At the TM level, a neutral carbon interstitial defect (C_{i}) in PtIr3 (I4/mmm, tetragonal) (32-site supercell) shows a near-Fermi-level density of states (DOS, window half-width ≈ 0.4 eV) of 1.069 states/eV per atom. At the r2SCAN+SOC level, a neutral Zr-on-Au antisite in Zr2AuAg (P4mm) (32-atom cell) shows a near-Fermi-level density of states (DOS, window half-width ≈ 0.4 eV) of 0.641 states/eV per atom. At the PBEsol level, Cu3Al (P63/mmc) shows a near-Fermi-level density of states (DOS, window half-width ≈ 0.4 eV) of 0.292 states/eV per atom. At the r2SCAN level, germanium incorporated on the bismuth sublattice (Ge_{Bi}) in BiLi (P4/mmm, tetragonal) (1 in every 16 substituted) shows a near-Fermi-level density of states (DOS, window half-width ≈ 0.4 eV) of 0.337 states/eV per atom. At the BEEF-vdW level, a neutral gold-site vacancy (V_{Au}) (next to 1 Ag and 6 Ba) in AgAu2PdBa6 (R3, rhombohedral) (30-site supercell) shows a near-Fermi-level density of states (DOS, window half-width ≈ 0.4 eV) of 0.768 states/eV per atom. According to HISS+SOC, F substituting for B in VB2 (P-3m1) (1 in 36) has a near-Fermi-level density of states (DOS, window half-width ≈ 0.4 eV) of 0.273 states/eV per atom. According to PBEsol, AlZr3C (Cmcm, orthorhombic) has a near-Fermi-level density of states (DOS, window half-width ≈ 0.4 eV) of 0.713 states/eV per atom. At the optB88-vdW level, a neutral tungsten-site vacancy (V_{W}) in WTa6C7 (C2/m, monoclinic) (56-site supercell) shows a near-Fermi-level density of states (DOS, window half-width ≈ 0.4 eV) of 0.308 states/eV per atom. According to PBEsol, CaSrSi4 (I-4m2, tetragonal) has a near-Fermi-level density of states (DOS, window half-width ≈ 0.4 eV) of 0.283 states/eV per atom. At the r2SCAN level, Si substituting for Ge (site 2 of 3) in HoCr6Ge6 (P6/mmm) (16.7% Si) shows a near-Fermi-level density of states (DOS, window half-width ≈ 0.4 eV) of 0.726 states/eV per atom, a spin polarisation of the electronic states near the Fermi level of -8.95 %, a cell spin magnetic moment of 3.8 Bohr magnetons and a maximum atom-resolved spin moment of 3.854 Bohr magnetons. At the HSE12s level, copper incorporated on the silicon sublattice (Cu_{Si}) in ZrCo2Si2 (I4/mmm, tetragonal) (1 in every 10 substituted) shows a near-Fermi-level density of states (DOS, window half-width ≈ 0.4 eV) of 0.294 states/eV per atom. According to rev-vdW-DF2, a neutral Cu-on-Rh antisite in RhCu (P4/nmm) (32-atom cell) has a near-Fermi-level density of states (DOS, window half-width ≈ 0.4 eV) of 0.968 states/eV per atom. According to HISS, a neutral Al vacancy (14-fold site) in Co2PtNi2Al3 (Cmmm) (32-atom cell) has a near-Fermi-level density of states (DOS, window half-width ≈ 0.4 eV) of 0.315 states/eV per atom. At the PBEsol level, Pd5AgSe (P4/mmm) shows a near-Fermi-level density of states (DOS, window half-width ≈ 0.4 eV) of 0.547 states/eV per atom. According to r2SCAN+D3(BJ), a neutral tellurium-site vacancy (V_{Te}) (site 4 of 7) in TiZr3SeTe7 (P3m1, trigonal) (36-site supercell) has a near-Fermi-level density of states (DOS, window half-width ≈ 0.4 eV) of 0.493 states/eV per atom. According to r2SCAN-L, GaZrSe (P4/nmm, tetragonal) has a near-Fermi-level density of states (DOS, window half-width ≈ 0.4 eV) of 0.507 states/eV per atom.